* bare TiN(100) vs. amorphous HfO2 (6.7 OH nm⁻²), initial uptake of MoO2Cl2 after the inhibitor acetylacetone (enol) (100 Pa; a layer with a one-molecule gap in each cell wherever it stays), P_prec = 10 Pa: transition-state theory on optB88-vdW//r²SCAN+rVV10 (no better than guessing on published processes) (remark: r2SCAN+rVV10 missed its lab check on sticking probabilities; first steps on ideal surfaces, not a film's selectivity; one patch of a glass that a learned potential made; this approach missed its lab check on selectivity; uptake on HfO2 is rough; uptake on TiN(100) is rough) log10 of the uptake rate on TiN(100) over that on HfO2 (250 °C) 0.0